DFT results

O-site Cl dopant in a-InGaZnO₄ (3 K/ps quench), at an O site originally bonded to Ga at 1.87 Å, Zn at 2.06 Å, In at 2.12 Å, Fermi level at the conduction band minimum, against ½Cl2 and ½O2 by HSE06 (relaxed in HSE06) (remark: a learned potential made the glass; not checked against measurements; one site in one model) => formation energy (charge +1) 1.10 eV, formation energy (charge -1) 2.55 eV
gaseous ZrCl3(NCO)⁺, doublet, cation of: trichloro(isocyanato)zirconium by ωB97X-D3(BJ) => Hirshfeld charge on the Zr atom 0.81 e, least positive Hirshfeld charge on one Cl atom -0.06 e, most positive Hirshfeld charge on one Cl atom -0.05 e, Hirshfeld charge on the isocyanato ligand 0.37 e, Hirshfeld spin population on the Zr atom 0.01, lowest Hirshfeld spin population on one Cl atom 0.01